Computed values

Pt2S3 (platinum sesquisulfide) [R-3m] by r²SCAN+rVV10 → mean on-site force constant Φii of Pt 294 N/m, mean on-site force constant Φii of S 175 N/m